Calculated properties

At the r²SCAN with HSE06 band edges level, titanium at the gallium position in α-Ga₂O₃ (remark: a further charge may be stable; this method missed its lab check) shows a maximum stable charge state of 1 e and a lowest thermodynamically stable charge state of 0.00 e.
According to r2SCAN meta-GGA, amorphous Al₂O₃ with one added Pb atom (net charge +2, mean of the cells) (remark: a learned potential made the glass) has a QTAIM charge of Pb at the transition state of migration of 1.31 e, a total magnetization at the diffusion saddle point of 0 Bohr magnetons, a dNN(Pb) at the migration transition state of 2.25 Å and a host strain energy at the saddle point of the hop of 5.00 eV.
According to r²SCAN+rVV10, an unsupported 8-cation-layer ZrO₂ (011) slab cleaved from the monoclinic P21/c phase (1 HCl adsorbed on each surface per 38 Å² cell) (remark: not checked against measurements) has a percentage change from bulk in the separation of cation layers 1 and 2 (labelled from the surface inwards, mean of upper and lower faces) of -8.1 %, a percentage change from bulk in the separation of cation layers 2 and 3 (labelled from the surface inwards, mean of upper and lower faces) of 2.7 %, a percentage change from bulk in the separation of cation layers 3 and 4 (labelled from the surface inwards, mean of upper and lower faces) of -0.9 % and a percentage change from bulk in the separation of cation layers 4 and 5 (labelled from the surface inwards, mean of upper and lower faces) of 0.9 %.
According to PBEsol + Landauer transport, interstitial H at the Σ11 (113)[1-10] symmetric tilt grain boundary in fluorite CoSi2 (solute coverage of 1.07 nm⁻²) (remark: the same calculation in r2SCAN missed its lab check on pure metals' clean boundaries) has an additional specific resistance due to the solute of 0.19 fΩ m², an ASR (area-specific resistance) of 2.04 fΩ m², an average reflection probability R of 62.3 % and a conductance per area from the Landauer formula of 0.3052 ×10¹⁵ S/m².
At the r²SCAN+rVV10 level, the 8-formula-unit anatase TiO₂ cell containing 1 Al_Ti and 1 Cl_O (lowest-energy config. found, stress σ = 0) (remark: this method missed its lab check; these methods wrongly put other TiO2 phases below rutile) shows an energy difference ΔE relative to the rutile structure of 53.5 meV per formula unit.
At the r²SCAN+rVV10 level, (Sr, Ge)-codoped w-AlN with Sr on 8.33% and Ge on 8.33% of cation sites (fully relaxed, single Al₄₀Sr₄Ge₄N₄₈ SQS) shows an average effective coordination number of Al of 3.9, an average length of bonds to Al of 1.900 Å, an average effective coordination number of Sr of 4.1, an average length of bonds to Sr of 2.350 Å, an average effective coordination number of Ge of 3.9 and an average length of bonds to Ge of 1.891 Å.
According to rev-vdW-DF2//r²SCAN+rVV10, the removal of one surface atom as AlH(g) on clean Al(111) surface after uptake of 3.6 H atoms/nm² (surface area of 0.83 nm² per cell) (remark: not checked against measurements; an upper bound) has a ΔE_removal at the most favorable site found, with any ligands drawn from the surface of 2.75 eV.
According to RPBE//r²SCAN+rVV10, the etch step HF(g) → F (on 1 Zn) + H (on 1 O) (HF splitting its H-F bond, starting over Zn and O) on a-InGaZnO₄ surface, no adsorbates (surface area of 1.16 nm² per cell) (remark: not checked against measurements; one patch of a glass that a learned potential made) has a ΔE_ads before reaction (negative if bound) of -0.21 eV, an energy of reaction, separated reactants to product of -1.19 eV and a ΔE of the same dissociation (separated reactants → most stable product found, not necessarily bonded as written) of -1.29 eV.
At the rev-vdW-DF2 level, CCHCHCCHO* + O* → CCHCHCCO* + OH* on Rh(211) (remark: not checked against measurements) shows a reaction energy with each species adsorbed separately of -0.16 eV.
According to ωB97M-V//ωB97X-D3(BJ), gaseous GeMe2(OH)2 (name: dihydroxydimethylgermane) has a C 2p contribution to the orbital from which the electron is removed in vertical ionisation of 44 %, an O 2p contribution to the orbital from which the electron is removed in vertical ionisation of 40 %, a Ge 4p contribution to the orbital from which the electron is removed in vertical ionisation of 6 %, a H 1s contribution to the orbital from which the electron is removed in vertical ionisation of 4 % and an rms radius of the orbital vacated by ionization without geometry relaxation of 2.0 Å.
According to RPBE//rev-vdW-DF2, CH₃C(C)CH₂* + O* → CH₃C(C)CH* + OH* on Ru(0001) has a reaction barrier referenced to the separately adsorbed reactants of 1.49 eV.
According to CCSD(T)//ωB97X-D3(BJ), the gas-phase dissociative electron attachment e⁻ + TaFCl → TaF + Cl⁻ (remark: not checked against measurements; a ground state's spin is unsure; spin-contaminated) has a thermodynamic threshold energy at 0 K of 1.33 eV.